Simulation summary

crystal  system  functional  remark  result
OH-terminated SiO₂(101) (α-cristobalite, single silanols, 4.9 OH nm⁻²)  etch step (*CH2)2(*O)SiF + HCl(g) → (*CH2)2SiClF + *OH (HCl breaking the Si-O back bond; CH2 in place of two of the site's O neighbours), 1.63 nm² supercell  r2SCAN+rVV10  the saddle covers only a later part of the step; the saddle covers only part of the step; charges from the smooth valence density  Bader charge of the reacting O atom at the transition state -1.56 e; Bader charge of the reacting Si atom at the transition state 2.97 e; Bader charge of the reacting Cl atom at the transition state -0.73 e; Bader charge of the reacting H atom at the transition state 0.71 e
OH-terminated amorphous Al₂O₃ (7.2 OH nm⁻²)  reaction O-H* + AlMe3 → O-AlMe2* + CH4 (AlMe3 = trimethylaluminium) at a full inhibitor layer of aniline (bound by aniline + OH* → C6H6N* + H2O; 4.5 per nm²), 1.11 nm² surface unit cell  r2SCAN+rVV10  one patch of a glass that a learned potential made; the slab has a lower form  Bader charge of the reacting O atom at the transition state -1.58 e; Bader charge of the reacting H atom at the transition state 0.49 e; Bader charge of the reacting Al atom at the transition state 2.41 e; Bader charge of the reacting C atom at the transition state -0.73 e
TiN(111), with a full layer of O in the places of the next N, and H on one O in three  reaction Mo(MeCp)(CO)2(NO) → Mo(MeCp)(CO)(NO)* + CO (Mo(MeCp)(CO)2(NO) = dicarbonyl(methylcyclopentadienyl)(nitrosyl)molybdenum), 0.93 nm² cell  r2SCAN+rVV10  -  Bader charge of the reacting O atom at the transition state -1.28 e; Bader charge of the reacting Mo atom at the transition state 1.54 e; Bader charge of the reacting C atom at the transition state 1.00 e
OH-terminated amorphous HfO₂ (6.7 OH nm⁻²)  reaction Hf(NEtMe)4 → HfC12H32N4(H)* (in which the surface's O-H bond parts, with what it took from the surface in brackets; Hf(NEtMe)4 = tetrakis(ethylmethylamido)hafnium) at a full inhibitor layer of (dimethylamino)trimethylsilane (bound by SiMe3(NMe2) + H* → SiC3H9* + C2H7N; 2.5 per nm²), less one molecule per cell,, 1.19 nm² surface unit cell  r2SCAN+rVV10  one patch of a glass that a learned potential made  Bader charge of the reacting O atom at the transition state -1.34 e; Bader charge of the reacting H atom at the transition state 0.57 e; Bader charge of the reacting Hf atom at the transition state 2.39 e; Bader charge of the reacting N atom at the transition state -1.19 e
amorphous Ta2O5 with 4.7 OH per nm²  reaction C5H13O2Si* + H* → C3H8 + C2H6O2Si* at a full inhibitor layer of trimethoxy(propyl)silane (bound by Si(nPr)(OMe)3 + H* → SiC5H13O2* + CH4O; 1.6 per nm²), 1.27 nm² cell  r2SCAN+rVV10  one patch of a glass that a learned potential made; the slab has a lower form  Bader charge of the reacting O atom at the transition state -1.10 e; Bader charge of the reacting H atom at the transition state 0.42 e; Bader charge of the reacting Si atom at the transition state 3.24 e; Bader charge of the reacting C atom at the transition state -0.74 e